Simulation summary

a-InGaZnO (In:Ga:Zn = 1:1:4), O atom (bonded to 1 In and 3 Zn; 3.50 Å from the defect) at an O vacancy holding two H (charge +2; as one H on metal and a hydroxyl; the missing O was bonded to 2 Ga and 1 Zn; nearest metals Ga at 1.8 Å, Zn at 1.9 Å, Ga at 2.0 Å, Ga at 3.2 Å and Ga at 3.4 Å)
functional: HSE06 on r2SCAN geometries
remark: such values missed their lab check; a learned potential made the glass
¹⁷O QCC (C_Q): 3.68 MHz

a-InGaZnO (In:Ga:Zn = 1:3:6), O atom (bonded to 1 In and 2 Zn; 2.57 Å from the defect) at interstitial H (charge -1; as a hydroxyl; nearest metals Zn at 2.4 Å, Ga at 2.4 Å, Zn at 2.6 Å, Ga at 2.9 Å and Zn at 3.2 Å)
functional: HSE06 on r2SCAN geometries
remark: such values missed their lab check; a learned potential made the glass; it may ionize in a larger cell; metals trap two of the electrons, and in HSE06 such forms are almost never as stable as charge +1
¹⁷O QCC (C_Q): 3.87 MHz

reduced-density amorphous InGaZnO4 (ρ = 5.24 g cm⁻³), O atom (bonded to 2 In and 1 Ga; 3.88 Å from the defect) at interstitial H (charge +1; as a hydroxyl; nearest metals Zn at 2.4 Å, In at 2.6 Å, Zn at 2.6 Å, Zn at 2.8 Å and In at 2.9 Å)
functional: LAK on r2SCAN geometries
remark: such values missed their lab check; a learned potential made the glass
¹⁷O QCC (C_Q): 5.29 MHz

amorphous Ga-Zn-O with Ga:Zn = 5:1, O atom (bonded to 2 Ga and 1 Zn; 3.12 Å from the defect) at an O vacancy (charge +2; the missing O was bonded to 3 Ga and 1 Zn; nearest metals Ga at 1.9 Å, Zn at 2.4 Å, Ga at 2.4 Å, Ga at 2.5 Å and Ga at 3.2 Å)
functional: HSE06 on r2SCAN geometries
remark: such values missed their lab check; a learned potential made the glass
¹⁷O QCC (C_Q): 5.63 MHz

a-InGaZnO (In:Ga:Zn = 3:1:1), O atom (bonded to 2 In and 1 Ga at 1.84 to 2.23 Å), defect-free, melt-quenched sample 3
functional: HSE06 on r2SCAN geometries
remark: such values missed their lab check; a learned potential made the glass
¹⁷O QCC (C_Q): 6.25 MHz

amorphous In-Zn-O with In:Zn = 1:5, O atom (bonded to 4 Zn at 1.94 to 2.24 Å), defect-free, melt-quenched sample 2
functional: r2SCAN with semicore states
remark: such values missed their lab check; a learned potential made the glass
¹⁷O QCC (C_Q): 2.96 MHz

amorphous In-Zn-O with In:Zn = 1:3, O atom (bonded to 2 In and 2 Zn; 3.12 Å from the defect) at an O vacancy holding one H (charge +1; as H on metal; the missing O was bonded to 1 In and 3 Zn; nearest metals In at 1.9 Å, Zn at 2.0 Å, Zn at 2.0 Å, Zn at 2.3 Å and Zn at 3.4 Å)
functional: DFT (r2SCAN)
remark: such values missed their lab check; a learned potential made the glass; includes a lasting rearrangement of the glass; the sign means little, as η is near 1
¹⁷O QCC (C_Q): -1.74 MHz
asymmetry parameter of the nuclear quadrupole interaction: 0.90

amorphous In-Ga-O with In:Ga = 1:1, O atom (bonded to 1 In and 2 Ga; 3.32 Å from the defect) at an O vacancy (charge 0; the missing O was bonded to 3 In and 1 Ga; nearest metals Ga at 1.8 Å, In at 1.8 Å, In at 2.2 Å, In at 2.5 Å and Ga at 3.3 Å)
functional: HSE06 on r2SCAN geometries
remark: such values missed their lab check; a learned potential made the glass
¹⁷O QCC (C_Q): 5.38 MHz

amorphous In-Ga-Zn oxide (In:Ga:Zn = 1:4:1), O atom (bonded to 2 Ga and 2 Zn; 3.36 Å from the defect) at interstitial H (charge -1; as H on metal; nearest metals In at 1.9 Å, In at 2.0 Å, Zn at 2.8 Å, In at 2.9 Å and Ga at 3.2 Å)
functional: HSE06 on r2SCAN geometries
remark: such values missed their lab check; a learned potential made the glass; usually not the lowest form at this charge
¹⁷O QCC (C_Q): -2.29 MHz

a-InGaZnO (In:Ga:Zn = 2:2:1), O atom (bonded to 2 Ga and 1 Zn; 2.70 Å from the defect) at interstitial H (charge -1; as a hydroxyl; nearest metals Zn at 2.4 Å, Ga at 2.5 Å, In at 2.5 Å, In at 3.0 Å and Ga at 3.2 Å)
functional: DFT (r2SCAN)
remark: such values missed their lab check; a learned potential made the glass; it may ionize in a larger cell; metals trap two of the electrons, and in HSE06 such forms are almost never as stable as charge +1
¹⁷O QCC (C_Q): 4.88 MHz
asymmetry parameter of the nuclear quadrupole interaction: 0.16

amorphous In-Ga-Zn oxide (In:Ga:Zn = 2:1:1), O atom (bonded to 1 In, 1 Ga and 2 Zn at 1.84 to 2.33 Å), defect-free, quenched sample 2
functional: HSE06 on r2SCAN geometries
remark: such values missed their lab check; a learned potential made the glass; the sign means little, as η is near 1
¹⁷O QCC (C_Q): -2.56 MHz

a-InGaZnO (In:Ga:Zn = 3:1:2), O atom (bonded to 2 In and 1 Ga; 3.05 Å from the defect) at an O vacancy holding two H (charge 0; as two H on metals; the missing O was bonded to 2 In and 1 Ga; nearest metals Ga at 1.8 Å, In at 2.1 Å, In at 2.4 Å, Ga at 3.4 Å and Zn at 3.5 Å)
functional: DFT (r2SCAN)
remark: such values missed their lab check; a learned potential made the glass
¹⁷O QCC (C_Q): 5.12 MHz
asymmetry parameter of the nuclear quadrupole interaction: 0.44